| crystal | space group | case | theory | remark | initial-state P 2p binding-energy shift from the perfect crystal (mean over 3 atoms 3.1 Å from the defect's centre) [eV] | initial-state In 3d binding-energy shift from the perfect crystal (mean over 3 atoms 3.4 Å from the defect's centre) [eV] | initial-state In 3d binding-energy shift from the perfect crystal (mean over 5 atoms 4.3 Å from the defect's centre) [eV] | initial-state In 3d binding-energy shift from the perfect crystal (mean over 3 atoms 5.2 Å from the defect's centre) [eV] | initial-state P 2p binding-energy shift from the perfect crystal (mean over 2 atoms 5.3 Å from the defect's centre) [eV] |
|---|---|---|---|---|---|---|---|---|---|
| cubic InP | F-43m, No. 216 | Mg–Se complex (Mg_{In}–Se_{P}), q = 0 | r²SCAN | such values missed their lab check, which had only other elements; one k-point can split like atoms by about 0.3 eV | -0.46 | 0.35 | -0.07 | -0.10 | 0.11 |